Within r²SCAN+rVV10 shifted to the HSE06 gap, Li2SrPuBr8 (P-1) is found to have a refractive index at 589 nm in a direction 57° from the a axis of 1.94, a RI at 589 nm (vibration direction 33° from b) of 2.02 and a refractive index at 589 nm in a direction 34° from the a axis of 2.10.
Within r²SCAN, InY2B2 (Cmmm) is found to have a B–B nearest-neighbor distance of 1.68 angstrom, a nearest-neighbour Y–B distance of 2.61 angstrom and an In–In nearest-neighbor distance of 3.20 angstrom.
CrIr2Ge (I4/mmm) was studied in r²SCAN, where its average interband dielectric loss factor ε″ over the 800–2500 nm band equals 24.
Within r²SCAN, TiFeB3 (Cmcm) is found to have a relative change in magnetic moment per unit volumetric strain, (dM/M)/(dV/V) of 2.15 and a K of 236 GPa.
Within r²SCAN+U shifted to the HSE06 gap, Ni2BiYO6 (R3) is found to have a calculated absorption onset relative to the band gap of 0.35 eV, a direct absorption edge (α = 10 μm⁻¹) of 3.11 eV, an α_direct at λ = 589 nm of 0.00 per μm and an ideal solar cell efficiency for a 0.5 μm thick absorber with direct absorption only of 9.8 %.
Within r²SCAN, Ga4AuPt3Sr2 (P-4m2) is found to have an imaginary part of the interband dielectric function at 3 eV of 5.8 and an imaginary part of the interband dielectric function at 5 eV of 4.7.
Within r²SCAN+rVV10, C14H14N4O7 (P21) is found to have a me* of 4.50 mₑ.
Pd8Sc2As (P4/mmm) was studied in r²SCAN, where its plasma frequency ωp equals 3.22 eV, its Fermi-surface rms average of vF equals 5.39 ×10⁵ m/s, its product of resistivity and mean free path equals 29.3 ×10⁻¹⁶ Ω m², its lowest Drude plasma frequency equals 2.23 eV, its largest principal value of ωp equals 3.62 eV and its resistivity–mean free path product along the best axis equals 24.8 ×10⁻¹⁶ Ω m².
Pt2AgAu9 (P4/mmm) was studied in r²SCAN, where its average Bader charge of Pt equals -0.11 e, its average Bader charge of Ag equals 0.30 e and its average Bader charge of Au equals -0.01 e.
NiBiCa2O6 (P2_1/m) was studied in r²SCAN+U, where its absolute value of the nuclear quadrupole coupling constant of bismuth equals 220 MHz and its position of the highest-frequency peak in the bismuth NQR spectrum equals 35.6 MHz.
LiTlAl2Br8 (P-3) was studied in r²SCAN+rVV10, where its energy separation between the two highest valence bands equals 0.00 eV.
Al5Ni6Mg (Immm) was studied in r²SCAN, where its elastic stiffness constant C44 equals 122 GPa, its elastic stiffness constant C55 equals 36.3 GPa and its elastic stiffness constant C66 equals 124 GPa.
Within r²SCAN, La3Pd2AgIn3 (P-62m) is found to have an atomic volume of 24.7 Å³/atom.
UBaTlSe4 (I4mm) was studied in r²SCAN+rVV10 shifted to the HSE06 gap, where its refractive index perpendicular to the c axis at 589 nm equals 3.94 and its refractive index along the c axis at 589 nm equals 3.33.
Within r²SCAN, Ga7Zr3 (C2/m) is found to have a bulk resistivity times mean free path along the axis where the product is largest of 18.9 ×10⁻¹⁶ Ω m².
PuLi2Rb3F9 (P-3m1) was studied in r²SCAN, where its nearest-neighbour Li–F distance equals 1.91 angstrom, its nearest-neighbour Pu–F distance equals 2.15 angstrom and its nearest-neighbour Rb–F distance equals 2.76 angstrom.